crystal, symmetry, case, theory, remark, result
Au, Fm3̄m, substitutional iron, r2SCAN + defect scattering theory, spin-orbit coupling would change it; the functionals differ widely, dρ_0/dc (c → 0) 3.21 μΩ cm per at.%
"amorphous multicomponent oxide with In, Ga and Zn cations in a mole ratio of 1:1:4", -, "In atom (neighbours O at 2.11, 2.14, 2.20 and 2.28 Å; H at 1.80 Å; nearest metal Zn at 3.19 Å; 1.76 Å from the defect) at an O vacancy holding one H (charge +1; as H on metal; the missing O was bonded to 1 In, 1 Ga and 1 Zn; nearest metals In at 1.8 Å, Zn at 2.5 Å, Ga at 2.6 Å, In at 3.2 Å and Zn at 3.4 Å)", r2SCAN ΔSCF, "not checked against measurements; a learned potential made the glass; without the cell's charged background, about 0.2 eV higher per unit of positive charge", In 3d core-level binding energy shift relative to the In average in the defect-free film 0.17 eV
5-atom Pt cluster on CH₃-covered Si(111) with full coverage of one CH₃ on each top-layer Si atom, -, energetically best mounded or standing shape, r2SCAN+rVV10, -, "d_min(Pt-Pt) in the cluster 2.46 Å; closest contact with a surface H atom 1.77 Å; Bader net charge on the supported cluster (positive = electron-deficient) -0.22 e; net Hirshfeld spin moment of the cluster 0.1 μB; adhesion energy of the cluster to the support, without cluster relaxation energy (positive = attractive) 2.04 eV"
a-SiO₂ with an OH site density of 4.1 sites/nm², -, "tris(acetylacetonato)iridium adsorbed on a full inhibitor layer of (dimethylamino)trimethylsilane (bound by SiMe3(NMe2) + H* → SiC3H9* + C2H7N; 2.8 per nm²), less one molecule per cell,, supercell area 1.45 nm², p_gas = 10 Pa", transition-state theory on ωB97M-V//r2SCAN+rVV10, not checked against measurements; one patch of a glass that a learned potential made; the slab has a lower form; with estimated vibrations, "log10 θ_eq of the intact molecule at 250 °C, neglecting reactions -7.0"
clean NiSi(010) surface (indexed in Pnma with b as the shortest axis), -, "Cl atom (in ClH2Si; bonded to Si, and to Ni of the surface) of reacted SiH2Cl2 (split into ClH2Si (on Ni and Si) and Cl (on Si)), coverage = 0.89/nm2", r2SCAN ΔSCF on r2SCAN+rVV10 geometries, "its lab check passed, but had no case like this; the thin slab distorts; the surface is metastable, as it has a lower form; other products may be lower", Cl 2p3/2 core-level binding energy relative to E_F (calibrated against one experimental peak) 199.45 eV
reaction NBr₂(g) → NBr(g) + Br(g), -, -, r2SCAN-D4//ωB97X-D3(BJ), not checked against measurements, 0 K bond dissociation energy 1.64 eV
amorphous InGaZnO₄ cooled from the melt at 270 K/ps, -, "Ga atom (bonded to 4 O; 1.91 Å from the defect) at an O vacancy (charge +2; the missing O was bonded to 2 In and 1 Ga; nearest metals Ga at 1.9 Å, In at 2.4 Å, In at 2.6 Å, Ga at 3.5 Å and Ga at 3.5 Å)", HSE06 on r2SCAN geometries, such values missed their lab check; a learned potential made the glass, C_Q(⁷¹Ga) 37.0 MHz
the Rh adatom on Si-terminated MnP-type RhSi(001), -, "ideal cut, lowest-energy termination", DFT (r2SCAN), not checked against measurements; its lowest form is Si vacancy plus Si adatom plus Rh adatom; may depend on the cell's size; may not be converged with the cell's size; this ideal face wouldn't be stable in equilibrium, "Vineyard hopping prefactor ν, [010] direction 22 THz; unstable-mode frequency at the saddle point, [010] hop (magnitude) 2.6 THz"
Sc on W's site in free-standing monolayer 2H-WSe2, -, -, hybrid DFT (HSE06), "such sites, shapes and spins missed their lab check", "N_↑ − N_↓ (q = -2) 1 μB; shortest Sc–Se bond length, charge state -2 2.59 Å; Bader partial charge on the Sc atom, cell charge -2 1.65 e"
a shorted capacitor of tetragonal (P4mm) PbTiO3 (001) between Pt(001) electrodes, -, "17 cation planes thick, ending in TiO2, fcc Pt strained to fit the film, abrupt single-domain model, with Nb in place of all the outermost cations at its top interface, polarized away from the top interface", LDA on r2SCAN+rVV10 geometries, the same calculation in HSE06 missed its lab check; a band edge may be pinned at the Fermi level, E_C − E_F at the interface that the polarisation points away from 0.24 eV; electron Schottky barrier height with polarization pointing toward the interface 0.33 eV; hole Schottky barrier height with polarization pointing away from the interface 1.41 eV; Schottky barrier for holes Φ_Bp (P toward the contact) 1.31 eV
"a-Si₃N₄ (F: 4.3 nm⁻², NH: 4.3 nm⁻²)", -, "reaction Ru(tmm)(CO)3 → Ru(tmm)(CO)2* + CO (Ru(tmm)(CO)3 = tricarbonyl(trimethylenemethane)ruthenium), supercell area 1.16 nm², p_gas = 10 Pa", transition-state theory on HSE06-D3(BJ)//r2SCAN+rVV10, r2SCAN+rVV10 missed its lab check on sticking probabilities; its edge-sharing tetrahedra may be unusually reactive; one patch of a glass that a learned potential made; the slab has a lower form; with estimated vibrations, "lg(r_net / s⁻¹) per site, competing pathways excluded, T = 150 °C -15.2; lg(r_net / s⁻¹) per site, competing pathways excluded, T = 250 °C -12.3; lg(r_net / s⁻¹) per site, competing pathways excluded, T = 350 °C -10.3; lg(r_net / s⁻¹) per site, competing pathways excluded, T = 450 °C -8.8"
the reaction AlH(CH3)F* → Al(CH3)F* + H* on Al-terminated Al3Ta(110), -, -, optB88-vdW//rev-vdW-DF2, the same calculation in rev-vdW-DF2 missed its lab check; the top lies below the separated reactants or products, E_a from the adsorbed reactant 0.65 eV; TS energy vs. gas-phase reactant -1.35 eV